First-principles data

compound & system & method & remark & result \\
\hline
gas-phase reaction SiH2Br2 → SiHBr2 + H & - & r²SCAN-D4//PBE0-D3(BJ) & - & bond dissociation enthalpy, ΔH_298 354.0 kJ/mol \\
gas-phase reaction Cr(CO)5(OH2) → Cr(CO)4(OH2) + CO & - & PBE0-D3(BJ) & this method missed its lab check; a structure keeps a stray imaginary mode & bond dissociation enthalpy, ΔH_298 145.7 kJ/mol; reaction entropy change at 298 K, 1 bar 146 J/(mol K) \\
gas-phase reaction Ge(NMe2)(OH)3 → Ge(NMe2)(OH)2 + OH & - & r²SCAN-D4//PBE0-D3(BJ) & not checked against measurements & bond dissociation enthalpy, ΔH_298 402.0 kJ/mol \\
gas-phase reaction TeHCl → TeCl + H & - & CCSD(T)//PBE0-D3(BJ) & spin-orbit coupling is treated only roughly & bond dissociation enthalpy, ΔH_298 256.8 kJ/mol \\
gas-phase reaction Zr(NMe2)(OMe)3 → Zr(OMe)3 + NMe2 & - & ωB97M(2)//PBE0-D3(BJ) & not checked against measurements & bond dissociation enthalpy, ΔH_298 354.2 kJ/mol \\
gas-phase reaction LaCp2H → LaCp2 + H & - & PBE0-D3(BJ) & not checked against measurements & bond dissociation enthalpy, ΔH_298 274.4 kJ/mol; reaction entropy change at 298 K, 1 bar 95 J/(mol K) \\
gas-phase reaction Cu(hfac)(PF3) → Cu(hfac) + PF3 & hfac: hexafluoroacetylacetonato & CCSD(T)//PBE0-D3(BJ) & - & bond dissociation enthalpy, ΔH_298 139.5 kJ/mol \\
gas-phase reaction Si(nPr)Cl3 → SiCl3 + nPr & - & ωB97M-V//PBE0-D3(BJ) & - & bond dissociation enthalpy, ΔH_298 387.6 kJ/mol; reaction Gibbs energy, ΔrG, at T = 298 K and p = 1 bar 330 kJ/mol; reaction Gibbs energy, ΔrG, at T = 500 K and p = 1 bar 288 kJ/mol; reaction Gibbs energy, ΔrG, at T = 700 K and p = 1 bar 247 kJ/mol \\
gas-phase reaction Ru(C6H6)(C4H6) → Ru(C6H6) + butadiene & C4H6: butadiene & ωB97M(2)//PBE0-D3(BJ) & not checked against measurements; far from the other functionals & bond dissociation enthalpy, ΔH_298 393.7 kJ/mol \\
gas-phase reaction SnI2 → SnI + I & - & ωB97M(2)//PBE0-D3(BJ) & spin-orbit coupling is treated only roughly & bond dissociation enthalpy, ΔH_298 253.5 kJ/mol \\
the gas-phase reaction SiMeCl3 → SiCl3 + Me & - & PBE0-D3(BJ) & - & bond dissociation enthalpy, ΔH_298 379.8 kJ/mol; reaction entropy change at 298 K, 1 bar 165 J/(mol K) \\
gas-phase reaction GaCl2(NEtMe) → GaCl2 + NEtMe & - & r²SCAN-D4//PBE0-D3(BJ) & not checked against measurements & bond dissociation enthalpy, ΔH_298 281.2 kJ/mol \\